Calculations on a surface Hf atom (bonded to 4 O and 2 F, and to C of the adsorbate; 1.0 Å below the adsorbate-free surface's top heavy atom) beside intact adsorbed C2H4 on monoclinic HfO₂(001) after fluorination, with 7.6 F atoms/nm² in bridge sites (surface concentration Γ = 0.95 nm⁻²) with r2SCAN ΔSCF on r2SCAN+rVV10 geometries (remark: its lab check passed, but had no case like this; one of several forms of this termination; the surface is metastable, as it has a lower form; less sure for a transition metal in a compound) yield a hafnium 4f7/2 core-electron binding energy shift (ΔCEBE) from the same level in the substrate of 0.17 eV, an initial-state Hf 4f7/2 chemical shift referenced to the substrate signal of -0.06 eV and a Hf 4f7/2 final-state shift vs. the substrate line of 0.23 eV.